Calculated properties

scalar-relativistic MP2 predicts that a single gas-phase pair of neutral Ge and Cd atoms (lowest-lying state found, central collision (b = 0), energy in the centre-of-mass frame) (remark: not checked against measurements) has a distance of closest approach (at 1 eV) of 2.026 Å, a distance of closest approach (at 3 eV) of 1.866 Å, a distance of closest approach (at 10 eV) of 1.629 Å, a distance of closest approach (at 30 eV) of 1.382 Å, a distance of closest approach (at 100 eV) of 1.117 Å and a distance of closest approach (at 300 eV) of 0.885 Å.

scalar-relativistic MP2 gives a single gas-phase pair of neutral N and Tc atoms (lowest-lying state found, central collision (b = 0), energy in the centre-of-mass frame) (remark: not checked against measurements) a distance of closest approach (at 1000 eV) of 0.4211 Å.

scalar-relativistic Hartree-Fock predicts that a single gas-phase pair of neutral Cd and I atoms (lowest-lying state found, central collision (b = 0), energy in the centre-of-mass frame) (remark: not checked against measurements) has a distance of closest approach (at 1 eV) of 2.181 Å, a distance of closest approach (at 3 eV) of 2.045 Å, a distance of closest approach (at 10 eV) of 1.810 Å, a distance of closest approach (at 30 eV) of 1.545 Å, a distance of closest approach (at 100 eV) of 1.250 Å and a distance of closest approach (at 300 eV) of 1.000 Å.

scalar-relativistic Hartree-Fock gives an isolated pair of neutral Li and In atoms (lowest electronic state found, head-on collision, by centre-of-mass energy) (remark: not checked against measurements) a distance of closest approach (at 1 eV) of 2.034 Å, a distance of closest approach (at 3 eV) of 1.721 Å, a distance of closest approach (at 10 eV) of 1.337 Å, a distance of closest approach (at 30 eV) of 1.032 Å, a distance of closest approach (at 100 eV) of 0.754 Å and a distance of closest approach (at 300 eV) of 0.520 Å.

scalar-relativistic r2SCAN predicts that a single gas-phase pair of neutral Fe and Bi atoms (lowest-lying state found, central collision (b = 0), energy in the centre-of-mass frame) (remark: not checked against measurements) has a distance of closest approach (at 1000 eV) of 0.664 Å and a distance of closest approach (at 3000 eV) of 0.4844 Å.

scalar-relativistic r2SCAN gives a single gas-phase pair of neutral As and Bi atoms (lowest-lying state found, central collision (b = 0), energy in the centre-of-mass frame) (remark: not checked against measurements) a distance of closest approach (at 300 eV) of 0.950 Å, a distance of closest approach (at 1000 eV) of 0.705 Å and a distance of closest approach (at 3000 eV) of 0.514 Å.

scalar-relativistic CCSD(T) predicts that a single gas-phase pair of neutral Cs and Bi atoms (lowest-lying state found, central collision (b = 0), energy in the centre-of-mass frame) (remark: not checked against measurements; lacks spin-orbit coupling, which matters here) has a distance of closest approach (at 1 eV) of 2.629 Å, a distance of closest approach (at 3 eV) of 2.352 Å, a distance of closest approach (at 10 eV) of 2.026 Å, a distance of closest approach (at 30 eV) of 1.712 Å and a distance of closest approach (at 100 eV) of 1.364 Å.

scalar-relativistic MP2 gives a single gas-phase pair of neutral As and Br atoms (lowest-lying state found, central collision (b = 0), energy in the centre-of-mass frame) (remark: not checked against measurements) a distance of closest approach (at 1000 eV) of 0.608 Å.

scalar-relativistic MP2 predicts that a single gas-phase pair of neutral Cu and Bi atoms (lowest-lying state found, central collision (b = 0), energy in the centre-of-mass frame) (remark: not checked against measurements; lacks spin-orbit coupling, which matters here) has a distance of closest approach (at 1 eV) of 1.908 Å, a distance of closest approach (at 3 eV) of 1.808 Å, a distance of closest approach (at 10 eV) of 1.624 Å, a distance of closest approach (at 30 eV) of 1.408 Å and a distance of closest approach (at 100 eV) of 1.149 Å.

scalar-relativistic Hartree-Fock gives a single gas-phase pair of neutral C and Ge atoms (lowest-lying state found, central collision (b = 0), energy in the centre-of-mass frame) (remark: not checked against measurements) a distance of closest approach (at 1 eV) of 1.443 Å, a distance of closest approach (at 3 eV) of 1.383 Å, a distance of closest approach (at 10 eV) of 1.224 Å, a distance of closest approach (at 30 eV) of 1.013 Å, a distance of closest approach (at 100 eV) of 0.753 Å and a distance of closest approach (at 300 eV) of 0.547 Å.

scalar-relativistic ωB97M-V gives a single gas-phase pair of neutral Cr and Ba atoms (lowest-lying state found, central collision (b = 0), energy in the centre-of-mass frame) (remark: not checked against measurements) a distance of closest approach (at 1000 eV) of 0.617 Å and a distance of closest approach (at 3000 eV) of 0.4419 Å.

scalar-relativistic MP2 gives a single gas-phase pair of neutral Co and Pd atoms (lowest-lying state found, central collision (b = 0), energy in the centre-of-mass frame) (remark: not checked against measurements) a distance of closest approach (at 1 eV) of 1.827 Å, a distance of closest approach (at 30 eV) of 1.276 Å, a distance of closest approach (at 100 eV) of 1.033 Å, a distance of closest approach (at 300 eV) of 0.813 Å, a distance of closest approach (at 1000 eV) of 0.605 Å and a distance of closest approach (at 3000 eV) of 0.4312 Å.

scalar-relativistic LDA gives a single gas-phase pair of neutral Tc and Sn atoms (lowest-lying state found, central collision (b = 0), energy in the centre-of-mass frame) (remark: not checked against measurements) a distance of closest approach (at 1 eV) of 1.891 Å, a distance of closest approach (at 3 eV) of 1.829 Å, a distance of closest approach (at 10 eV) of 1.684 Å, a distance of closest approach (at 30 eV) of 1.476 Å, a distance of closest approach (at 100 eV) of 1.199 Å and a distance of closest approach (at 300 eV) of 0.943 Å.

scalar-relativistic MP2 gives a single gas-phase pair of neutral Li and C atoms (lowest-lying state found, central collision (b = 0), energy in the centre-of-mass frame) (remark: not checked against measurements) a distance of closest approach (at 1 eV) of 1.272 Å, a distance of closest approach (at 3 eV) of 1.177 Å, a distance of closest approach (at 10 eV) of 0.926 Å, a distance of closest approach (at 30 eV) of 0.641 Å, a distance of closest approach (at 100 eV) of 0.4194 Å and a distance of closest approach (at 300 eV) of 0.2665 Å.

scalar-relativistic MP2 gives a single gas-phase pair of neutral Sc and Y atoms (lowest-lying state found, central collision (b = 0), energy in the centre-of-mass frame) (remark: not checked against measurements) a distance of closest approach (at 1000 eV) of 0.565 Å.

scalar-relativistic r2SCAN gives a single gas-phase pair of neutral Zn and Ta atoms (lowest-lying state found, central collision (b = 0), energy in the centre-of-mass frame) (remark: not checked against measurements; lacks spin-orbit coupling, which matters here) a distance of closest approach (at 1 eV) of 2.070 Å, a distance of closest approach (at 3 eV) of 1.896 Å, a distance of closest approach (at 10 eV) of 1.630 Å, a distance of closest approach (at 30 eV) of 1.368 Å and a distance of closest approach (at 100 eV) of 1.097 Å.